Formula	System	Method	Remark	Ga IAO charge (ground state) [e]
pseudomorphic Al0.25Ga0.75N on GaN(0001)	Ga atom (bonded to 3 N at 1.96 to 2.00 Å; 1.9 Å from the defect's centre; 3.5 Å into the Al0.25Ga0.75N from the interface at the N face (000-1) of GaN) at an N vacancy (charge 0; spin moment 1 μB; 4.1 Å into the Al0.25Ga0.75N from the interface at the N face (000-1) of GaN) in a stack	hybrid DFT (HSE06)	one small model of the interface; the alloy is an ordered stand-in	0.60
Al2O3 on GaN(0001)	Ga atom (bonded to 3 N at 1.95 to 1.97 Å and 1 O at 1.96 Å; 5.3 Å from the defect's centre; 0.8 Å into the GaN from the interface at the Ga face (0001) of GaN) at a Ga vacancy (charge 0; spin moment 3 μB; 6.1 Å into the GaN from the interface at the Ga face (0001) of GaN) in a stack	hybrid DFT (HSE06)	one small model of the interface; the glass has partly ordered	0.95